Task: estimate the harmonic transition-state theory on optB88-vdW//rev-vdW-DF2 result for the reaction Ru(cymene)(chd)* → Ru(cyclo[CH2CHCHCHCHCH])(cymene)* + H* on Ru(10-11) (chd: 1,3-cyclohexadiene, cymene: p-cymene) (remark: the same calculation in rev-vdW-DF2 missed its lab check on barriers; an adsorbate's ring lies on the surface, and has nearly left its metal; a lower path, on which other bonds change too, may exist).
Answer: log10 of the backward rate constant in s⁻¹ (300 °C, per site at unit coverages) -21.4

Task: estimate the harmonic transition-state theory on optB88-vdW//rev-vdW-DF2 result for the reaction Si2H6* → 2 SiH3* on Co/Si-terminated CoSi(100) precovered with 1.9 (Cp) per nm² (cell cross-section 1.56 nm^2) (remark: the same calculation in rev-vdW-DF2 missed its lab check on clean surfaces' barriers).
Answer: log10 of the backward rate constant in s⁻¹ (300 °C, per site at unit coverages) 6.1 and log10 of the reaction probability per collision from the gas (300 °C, if the layer doesn't block it) 0.0

Task: estimate the harmonic transition-state theory on optB88-vdW//rev-vdW-DF2 result for the reaction Rh(EtCp)(chd)* → Rh(cyclo[CH2CHCHCHCHCH])(EtCp)* + H* on Rh(111) (chd: 1,3-cyclohexadiene) (remark: the same calculation in rev-vdW-DF2 missed its lab check on barriers; an adsorbate's ring lies on the surface, and has nearly left its metal).
Answer: log10 of the backward rate constant in s⁻¹ (300 °C, per site at unit coverages) -11.7

Task: estimate the harmonic transition-state theory on RPBE//rev-vdW-DF2 result for CH₃OH(ads) → CH₂OH(ads) + H(ads) on Ir(111) at an O precoverage of 9.7 nm⁻² (cell cross-section 1.03 nm^2) (remark: the layer rearranges into a higher form than its reference, and a lower one may exist; the barrier may be too high, as the path starts above the reactants' lowest state; the search may have missed a lower arrangement of the layer).
Answer: log10 of the backward rate constant in s⁻¹ (300 °C, per site at unit coverages) 8.6

Q: What does harmonic transition-state theory on r2SCAN+rVV10//rev-vdW-DF2 give for HCOOH(ads) → HCOO(ads) + H(ads) on Mo(321) at a (CH₃)₃CN precoverage of 3.0 nm⁻² (cell cross-section 1.67 nm^2) (remark: the same calculation in rev-vdW-DF2 missed its lab check on clean surfaces' barriers; the layer rearranges into a higher form than its reference, and a lower one may exist; the layer has a lower arrangement that the search missed; counts from the reactant's rearranged layer; the search may have missed a lower arrangement of the layer)?
A: The log10 of the backward rate constant in s⁻¹ (300 °C, per site at unit coverages) is -5.8.

Task: estimate the harmonic transition-state theory on r2SCAN+rVV10//rev-vdW-DF2 result for the reaction Si3H8* + F* → SiH3SiH2SiH2* + HF* on Si-terminated IrSi(011) (axes b < a < c) precovered with 5.1 F per nm² (cell cross-section 1.57 nm^2) (remark: the same calculation in rev-vdW-DF2 missed its lab check on clean surfaces' barriers; the barrier may be too high, as the path starts above the reactants' lowest state; the layer rearranges into a higher form than its reference, and a lower one may exist; only an estimate, as no saddle converged; further bonds break past the saddle).
Answer: log10 of the backward rate constant in s⁻¹ (300 °C, per site at unit coverages) -4.9

Q: What does harmonic transition-state theory on rev-vdW-DF2 give for the reaction Ni(dmap)2* → Ni(dmap)* + dmap* on Al-terminated NiAl(100) (dmap: 1-dimethylamino-2-propoxide) (remark: this method missed its lab check on barriers)?
A: The log10 of the backward rate constant in s⁻¹ (300 °C, per site at unit coverages) is 4.4 and the log10 of the reaction probability per collision from the gas (300 °C) is 0.0.